Calculated properties

compound & symmetry & system & functional & remark & result \\
\hline
intermetallic CaPdIn$_2$(001) & No. 63 & 15.5 Å film & r2SCAN+SOC & doubtful: it includes the strain energy of another functional's geometry & surface energy 1.1 J/m² \\
BaIrCu & C2/m & (100) surface, 15.9 Å film & rVV10 & - & density of states N(E) averaged over approximately E$_F$ ± 0.2 eV 0.465 states/eV per atom \\
Bi2Sb2STe5 & P2/m & sheet, 2 layers & PET-OMat-S+D3(BJ) (machine-learned potential) & - & energy of cleavage 0.4 J/m² \\
intermetallic Hf$_2$Nb$_2$Zn(110) & No. 139 & 9.4 Å film & DFT-PBEsol & - & surface energy 2.0 J/m² \\